Simulation summary

Calculations on a (110)-oriented ScHfGe₄ surface in Amm2 (thickness t = 8.0 Å) with DFT (r2SCAN) yield a work function of 4.2 eV. With DFT (LDA), we obtain for Sb substituting for Hf (next to 6 S) in a sheet of Hf2TiS5Se (25% Sb) a work function of 6.2 eV. With DFT (r2SCAN), we obtain for a (101̄0)-oriented AlTiSiN surface in P6₃mc (thickness t = 12.3 Å) (remark: doubtful: a label or description may not fit the structure that was computed) a work function of 3.7 eV. Calculations on a (100)-oriented Ti₅Te surface in Cmmm (thickness t = 8.1 Å) with HSE03 yield a work function of 3.9 eV.